crystal, space group, theory, remark, result
CaAg2, "Imma, #74", PBEsol + Boltzmann transport, the same calculation in r2SCAN missed its lab check, "electrical resistivity due to phonon scattering at 373 K, current along a 6.93 uOhm cm; phonon-limited electrical resistivity along b at 373 K 12.8 uOhm cm; ρc(373 K), phonon-limited 10.0 uOhm cm; ρph,avg at 373 K (average over directions) 9.31 uOhm cm"
C14 YOs2, "P6_3/mmc, #194", r2SCAN + SOC + Boltzmann transport, the same calculation in r2SCAN missed its lab check; the phonons aren't converged; the lattice has imaginary phonons at 295 K in one or more functionals; the mean free path is too short for Boltzmann transport to be reliable, "electrical resistivity due to phonon scattering at 373 K, current along a 195 uOhm cm; ρc(373 K), phonon-limited 109 uOhm cm; ρph,avg at 373 K (average over directions) 154 uOhm cm"
MoCo2B4, Immm, PBEsol + Boltzmann transport, the same calculation in r2SCAN missed its lab check, "electrical resistivity due to phonon scattering at 373 K, current along a 13.7 uOhm cm; phonon-limited electrical resistivity along b at 373 K 11.9 uOhm cm; ρc(373 K), phonon-limited 19.1 uOhm cm; ρph,avg at 373 K (average over directions) 14.3 uOhm cm"